* alpha-Al₂O₃ (R3̄c, no. 167), interstitial hydrogen atom neighboring an oxygen self-interstitial, q = -1: r2SCAN net atomic charge from Bader analysis for one O atom 0.8 Å from the center of the defect -1.57 e, net atomic charge from Bader analysis for one Al atom 1.4 Å from the center of the defect 2.50 e, net atomic charge from Bader analysis for one O atom 1.4 Å from the center of the defect -1.65 e, net atomic charge from Bader analysis for one Al atom 1.7 Å from the center of the defect 2.52 e, net atomic charge from Bader analysis for one O atom 2.4 Å from the center of the defect -1.67 e, net atomic charge from Bader analysis for one Al atom 2.4 Å from the center of the defect 2.51 e
* orthorhombic Hf₀.₅Zr₀.₅O₂ MIM structure (W(001) electrodes, O excess of 6.0 atoms/nm²), O atom (bonded to 1 Hf at 2.09 Å and 2 W at 2.09 to 2.14 Å; 1.4 Å outside the electrode's outer plane that the polarization points away from) in a stack: r2SCAN (remark: one small model of the interface; the stack has a lower, rebuilt form) net atomic charge of O from Bader analysis of the ground state -1.29 e
* wurtzite ZnO (P6₃mc, no. 186), cadmium replacing zinc, charge 0, atom: O with 3 Zn at 1.95 to 1.96 Å and 1 Cd at 2.16 Å, 2.2 Å from the defect: r2SCAN ground-state q_Bader(O) -1.25 e, change in O Bader charge relative to the perfect crystal 0.02 e
* α-cristobalite SiO2(101) with 4.9 single silanols per nm², surface O atom (bonded to H and Si, and to B of the adsorbate; donating an H bond to O; 0.1 Å below the adsorbate-free surface's top heavy atom) beside intact adsorbed BBr3, coverage 0.61 per nm²: r2SCAN on r2SCAN+rVV10 geometries Bader atomic charge q(O) in the electronic ground state -1.57 e, Q_Bader of O (final state, incl. core-hole charge) -1.02 e
* monoclinic ZrO₂, silicon replacing zirconium neighboring an interstitial hydrogen atom, q = +1: r2SCAN net atomic charge from Bader analysis for one O atom 3.2 Å from the center of the defect -1.30 e, net atomic charge from Bader analysis for one Zr atom 3.3 Å from the center of the defect 2.65 e, net atomic charge from Bader analysis for one Zr atom 3.4 Å from the center of the defect 2.68 e, net atomic charge from Bader analysis for one Zr atom 3.5 Å from the center of the defect 2.67 e, net atomic charge from Bader analysis for one O atom 3.5 Å from the center of the defect -1.30 e, net atomic charge from Bader analysis for one Zr atom 3.6 Å from the center of the defect 2.67 e
* a-HfO₂ (6.7 OH/nm²), surface O atom (bonded to Hf, and to Si of the adsorbate; accepting an H bond from O; level with the adsorbate-free surface's top heavy atom) beside the adsorbed product of the step O-H* + SiMe3(NMe2) → O-SiMe3* + HNMe2, at a coverage of 0.84/nm²: r2SCAN on r2SCAN+rVV10 geometries (remark: one small patch, and a learned potential made the glass; the product may have lower forms) Bader atomic charge q(O) in the electronic ground state -1.49 e, Q_Bader of O (final state, incl. core-hole charge) -0.86 e
* InAs (F4̄3m, no. 216), O substituting for As at the (111) coherent twin boundary, rotational twin, defect charge q = +1: r2SCAN Bader charge of O at the site nearest the fault plane -1.26 e, shortest interatomic distance from O at the site adjacent to the fault plane (closest site) 2.2 Å, Bader charge of O far from the fault -1.26 e, nearest-neighbor distance of O far from the fault 2.205 Å
* (2×2) phase of fcc-site O on Ir(111) at 1/4 ML coverage, surface O atom (bonded to 3 Ir, and to Ga of the adsorbate; level with the adsorbate-free surface's top heavy atom) beside intact adsorbed GaEt3, at a coverage of 0.98/nm²: r2SCAN on r2SCAN+rVV10 geometries (remark: at best metastable, as a reacted form is lower) Bader atomic charge q(O) in the electronic ground state -0.95 e, Q_Bader of O (final state, incl. core-hole charge) -0.71 e
* O-covered Mo(110) (0.50 ML, threefold sites, 2×1), surface O atom (bonded to 3 Mo, and to W of the adsorbate; 0.1 Å above the adsorbate-free surface's top heavy atom; one of 2 alike) beside the adsorbed product of the step WF6 → WF5* + F*, at a coverage of 0.89/nm²: r2SCAN on r2SCAN+rVV10 geometries (remark: the product may have lower forms) Bader atomic charge q(O) in the electronic ground state -1.17 e, Q_Bader of O (final state, incl. core-hole charge) -0.79 e, range of initial-state O 1s core-level shifts among like atoms (max − min) 0.07 eV
* amorphous InGaZnO4 with 6.9 OH per nm², surface O atom (bonded to In, and to Hf of the adsorbate; 0.2 Å above the adsorbate-free surface's top heavy atom) beside the adsorbed product of the step O-H* + O-HfCl3* → (O)2HfCl2* + HCl (earlier: HfCl4 binds at O-H and loses Cl as HCl), coverage 0.86 per nm²: r2SCAN on r2SCAN+rVV10 geometries (remark: one small patch, and a learned potential made the glass; the surface is metastable, as it has a lower form; the product may have lower forms) Bader atomic charge q(O) in the electronic ground state -1.22 e, Q_Bader of O (final state, incl. core-hole charge) -0.73 e
* tetragonal GeO₂, arsenic replacing germanium neighboring an interstitial hydrogen atom, q = 0: r2SCAN net atomic charge from Bader analysis for one O atom 4.5 Å from the center of the defect -1.30 e, net atomic charge from Bader analysis for one Ge atom 5.8 Å from the center of the defect 2.58 e
* hexagonal La₂O₃, antimony replacing lanthanum, charge 0, atom: O with 1 Sb at 2.05 Å and 3 La at 2.43 Å, 2.1 Å from the defect: r2SCAN ground-state q_Bader(O) -1.36 e, change in O Bader charge relative to the perfect crystal 0.00 e
* pristine NiAl(110), O atom (bonded to C; one of 4 alike) of intact adsorbed Cr(CO)6, at a coverage of 1.08/nm²: r2SCAN on r2SCAN+rVV10 geometries (remark: at best metastable, as a reacted form is lower) Bader atomic charge q(O) in the electronic ground state -1.13 e
* ordered Hf₀.₅Zr₀.₅O₂ (Pc, no. 7), titanium replacing hafnium, polar orthorhombic phase, alternating Hf/Zr (001) layers, charge state 0: r2SCAN net atomic charge from Bader analysis for one O atom 1.9 Å from the center of the defect -1.24 e, O Bader charge (mean of 2 atoms, 2.0 Å from defect centre) -1.27 e, O Bader charge (mean of 2 atoms, 2.1 Å from defect centre) -1.31 e, net atomic charge from Bader analysis for one O atom 2.2 Å from the center of the defect -1.31 e, net atomic charge from Bader analysis for one O atom 2.4 Å from the center of the defect -1.31 e, net atomic charge from Bader analysis for one O atom 3.3 Å from the center of the defect -1.31 e
* adsorbate-free Ru (0001) facet, O atom (in C5H7O2; bonded to C, and to Ru of the surface; O-C 1.25 Å, O-surface Ru 2.13 Å) of the adsorbed product of the step Cu(acac)2 → Cu(acac)* + acac*, at a coverage of 0.99/nm²: r2SCAN on r2SCAN+rVV10 geometries (remark: the product may have lower forms) Bader atomic charge q(O) in the electronic ground state -1.16 e, Q_Bader of O (final state, incl. core-hole charge) -0.76 e, number of electrons gained by the adsorbate on core-hole formation from Bader analysis, which overestimates the charge transfer 0.81
* amorphous SiO₂ film with TiN(001) top and bottom electrodes and 1.7 × 10¹⁴ cm⁻² of extra oxygen, O atom (bonded to 2 Si at 1.64 to 1.67 Å with an angle of 94°; 4.2 Å into the amorphous SiO2 from the electrode's outer plane) in a stack: r2SCAN (remark: one small model of the interface) net atomic charge of O from Bader analysis of the ground state -1.66 e, screening charge (electrons gained) on the core-hole atom in bands within roughly 1 eV of EF 0.00